DFT results

Calculations on a sheet of TeMoO6 with PBEsol yield a lowest Γ-point phonon frequency excluding acoustic modes (imaginary reported as negative) of 77.21 cm^-1.
Calculations on rhombohedral lithium metaniobate (space group R3c) (at 6 GPa) with SevenNet-0+D3(BJ) (machine-learned potential) yield a lowest Γ-point phonon frequency excluding acoustic modes (imaginary reported as negative) of 142.3 cm^-1.